Simulation summary

Calculations on monoclinic KOH (space group P2₁/c) with r2SCAN meta-GGA yield a hole effective mass along the c axis of 1.4 m_e and a hole effective mass along [010] of 2.7 m_e.
With r2SCAN meta-GGA, we obtain for monoclinic La₃Mg₂TaO₉ (space group P2₁/c) a hole effective mass along [010] of 1.0 m_e and a hole effective mass mh* at 6° from [100] of 21 m_e.
With r2SCAN+rVV10, we obtain for triclinic C₃₂H₃₆FeN₄ (space group P1̄) a hole effective mass mh* at 5° from [100] of 21 m_e.
With r2SCAN+rVV10, we obtain for hexagonal Sr₅P₃F (space group P6₃/mcm) a m* of holes parallel to the (001) plane of 0.42 m_e and a hole effective mass along the c axis of 0.14 m_e.
With r2SCAN meta-GGA, we obtain for monoclinic KCd₂P₃O₁₀ (space group P2₁/m) a hole effective mass along [010] of 4.8 m_e and a mh at 7° to the (001) plane normal of 8.7 m_e.
With r2SCAN meta-GGA, we obtain for orthorhombic PdAs₂O₆ (space group Pmna) a hole effective mass along [010] of 2.1 m_e, a hole effective mass along the c axis of 24 m_e and a mh* along a of 29 m_e.
Calculations on Cs2ZnSe2 (space group Ibam) with r2SCAN+rVV10 yield a hole effective mass along the c axis of 1.4 m_e, a mh* along a of 1.6 m_e and a hole effective mass along [010] of 18 m_e.
With r2SCAN+rVV10, we obtain for Rb3SmP2S8 (space group P21) a hole effective mass along [010] of 0.64 m_e and a mh at 4° to [001] of 4.3 m_e.